Computed values

* PuS (R-3m): r²SCAN enthalpy of formation -2.18 eV per atom [measured: PuS (Fm-3m): formation enthalpy = -105 kcal/mol (298 K)]
* Li₂BaMnV₂O₈ (P3̄): r²SCAN+U volume expansion on Li insertion, relative to the empty host 3.6 %, average potential vs. Li metal for complete Li removal 3.48 V, average binding energy of the Li atoms 3.48 eV per atom, ΔE vs. competing phases (all Li extracted) 5 meV/atom, hull distance of the fully Li-depleted structure 5 meV/atom
* LaIr₂ (Fd3̄m): r²SCAN computed band-gap energy 0.00 eV [measured: band gap = 0 eV (a metal, no gap)]
* BaSrHgSn (F4̄3m): r²SCAN cell volume per atom 35.2 Å3/atom